Crystal; Symmetry; Case; Method; Remark; Result
IrBiAc₂O₈; #2; 193Ir nuclear gamma resonance (NGR) spectrum; r2SCAN meta-GGA; -; "iridium quadrupole splitting Δ -1.24 mm/s; Ir-site Vzz -7.53 ×10²¹ V/m²; (Vxx − Vyy)/Vzz at the Ir site 0.63"
Ce₃CaK₄S₈; #166; -; r2SCAN+rVV10; -; "Ca-site Vzz 0.98 ×10²¹ V/m²; (Vxx − Vyy)/Vzz at the Ca site 0.00; magnitude of CQ(Ca) 0.968 MHz; max. NQR freq. (Ca) 0.207 MHz"
ZnMg₂O₃; #164; -; r2SCAN meta-GGA; -; hole polaron binding energy 348 meV
Ba2TiS4; P21/m; Nb on Ti's site; r2SCAN+rVV10 with HSE06 band edges; further charges may be stable; number of unpaired electrons (q = -1) 2